LDA run on Mg₂Pt₃Si (R3̄m), neutral Mg-on-Si antisite defect, pure-element reservoirs, 24-atom supercell (remark: doubtful: it includes the strain energy of another functional's geometry) finished: formation energy = 0.61 eV
HSE06 run on PtPd3Ga4 (R3), neutral Pd-on-Pt antisite, 32-atom cell, from the pure elements (remark: doubtful: it includes the strain energy of another functional's geometry) finished: formation energy = 0.07 eV
r2SCAN+SOC run on HfTiMo₂N₂ (Pm), neutral Hf-on-Ti antisite defect, pure-element reservoirs, 24-atom supercell (remark: doubtful: it includes the strain energy of another functional's geometry) finished: formation energy = 0.38 eV
PET-OMat-S (machine-learned potential) run on Rb₂TeSe₂ (Cc), neutral Se-on-Te antisite defect, pure-element reservoirs, 30-atom supercell finished: formation energy = 0.11 eV
PBEsol run on Ca₂Ir₄Ga₃Sn (P4̄m2), neutral vacant Ga site (5-fold site), pure-element reservoirs, 30-atom supercell finished: formation energy = 2.87 eV
PET-OMat-S (machine-learned potential) run on La₃Y₃ScSe₈ (R3̄m), neutral Sc-on-La antisite defect, pure-element reservoirs, 30-atom supercell finished: formation energy = 1.12 eV
WC run on Sc₃SiS₂ (Immm), neutral Si-on-S antisite defect, pure-element reservoirs, 30-atom supercell (remark: doubtful: it includes the strain energy of another functional's geometry) finished: formation energy = 3.10 eV
HSE06 run on SnGe₅ (P6₃mc), neutral vacant Ge site (site 4 of 5), 48-atom simulation cell, Ge-rich chemical potentials (remark: doubtful: it includes the strain energy of another functional's geometry) finished: formation energy = 1.64 eV
r2SCAN+SOC run on Mg₃Y₃PdGa₂ (P31m), neutral Pd-on-Mg antisite defect, pure-element reservoirs, 27-atom supercell (remark: doubtful: it includes the strain energy of another functional's geometry) finished: formation energy = -0.23 eV
r2SCAN+rVV10 run on Zr₆CoAs₂ (P31m), neutral vacant As site, pure-element reservoirs, 27-atom supercell finished: formation energy = 5.09 eV
N12 run on Nb₇Pt (R3̄m), neutral vacant Nb site (site 2 of 3), 32-atom simulation cell, Pt-rich chemical potentials (remark: doubtful: it includes the strain energy of another functional's geometry) finished: formation energy = 2.66 eV
PBEsol run on Ag₁₁CuSn₃Sb (Pmm2), neutral Sb-on-Sn antisite defect (next to 11 Ag and 1 Cu), pure-element reservoirs, 32-atom supercell finished: formation energy = 0.26 eV
PBEsol run on TiCuSb (I4/mmm), neutral Cu vacancy, 30-atom cell, from the pure elements finished: formation energy = 0.40 eV
r2SCAN+rVV10 run on ruthenium tribromide (P6₃/mcm), neutral vacant Br site, 24-atom simulation cell, Ru-rich chemical potentials finished: formation energy = 1.60 eV
r2SCAN run on WRuNi₂ (P4/mmm), neutral Ni-on-Ru antisite defect, pure-element reservoirs, 32-atom supercell finished: formation energy = 0.54 eV
r2SCAN+rVV10 run on K2RuBr6 (C2/m), neutral K vacancy, 36-atom cell, from the pure elements (remark: doubtful: it includes the strain energy of another functional's geometry) finished: formation energy = 4.53 eV
rev-vdW-DF2 run on ScBiSb₂Te₆ (Cm), neutral vacant Sb site (site 1 of 2), pure-element reservoirs, 30-atom supercell (remark: doubtful: it includes the strain energy of another functional's geometry) finished: formation energy = 1.92 eV
LDA run on CaAg₂Zn₂ (I4/mmm), neutral vacant Ca site, pure-element reservoirs, 25-atom supercell (remark: doubtful: it includes the strain energy of another functional's geometry) finished: formation energy = 3.15 eV
r2SCAN+D3(BJ)+SOC run on HfSn₃S₇Se (R3m), neutral vacant S site (site 1 of 3), pure-element reservoirs, 24-atom supercell (remark: doubtful: it includes the strain energy of another functional's geometry) finished: formation energy = 1.97 eV
r2SCAN+D3(BJ) run on ordered Ta₂.₅Nb₀.₅Rh (P4̄m2), neutral vacant Ta site (site 2 of 2), pure-element reservoirs, 32-atom supercell finished: formation energy = 3.60 eV
PBEsol run on Zr₃W₃N₄ (C2), neutral vacant W site (site 1 of 2), pure-element reservoirs, 30-atom supercell finished: formation energy = 0.90 eV
HSE06 run on Sc5SiTe5 (P-1), neutral Sc vacancy (site 2 of 3), 33-atom cell, from the pure elements (remark: doubtful: it includes the strain energy of another functional's geometry) finished: formation energy = 3.01 eV
r2SCAN+D3(BJ) run on Hf5SSe9 (P3m1), neutral O interstitial, 45-atom cell, from the pure elements (remark: doubtful) finished: formation energy = -1.60 eV
PBEsol run on Si (C2/m), neutral O interstitial, 54-atom cell, from the pure elements finished: formation energy = -3.21 eV
HSE06 run on Pb₂Cd₆Se₅Te₃ (P1), neutral vacant Te site (site 3 of 3), pure-element reservoirs, 32-atom supercell finished: formation energy = 2.46 eV
optB88-vdW run on Rb₂Zn₂OS₂ (C2/m), neutral interstitial O, pure-element reservoirs, 28-atom supercell (remark: doubtful: it includes the strain energy of another functional's geometry) finished: formation energy = -0.90 eV
AM05 run on InAl₆P₇ (I4̄m2), neutral vacant P site (site 3 of 4), pure-element reservoirs, 28-atom supercell (remark: doubtful: it includes the strain energy of another functional's geometry) finished: formation energy = 3.95 eV
N12 run on TaCo₆Al (P6̄m2), neutral Ta-on-Co antisite defect (site 2 of 2), pure-element reservoirs, 24-atom supercell (remark: doubtful: it includes the strain energy of another functional's geometry) finished: formation energy = -0.06 eV
vdW-DF-cx run on ordered MoSe₁.₅Te₀.₅ (R3m), neutral vacant Mo site (next to 6 Se), pure-element reservoirs, 24-atom supercell (remark: doubtful: it includes the strain energy of another functional's geometry) finished: formation energy = 4.97 eV
WC run on Y2MnPt3Si4 (P-4m2), neutral Pt vacancy (4-fold site), 30-atom cell, from the pure elements (remark: doubtful: it includes the strain energy of another functional's geometry) finished: formation energy = 3.25 eV
r2SCAN run on Sn₃GeSi₂N₈ (R3m), neutral Si-on-N antisite defect (next to 1 Ge), pure-element reservoirs, 28-atom supercell finished: formation energy = 7.48 eV
r2SCAN run on Ga6N3P2As (Pm), neutral P vacancy (site 1 of 2), 24-atom cell, from the pure elements finished: formation energy = 2.69 eV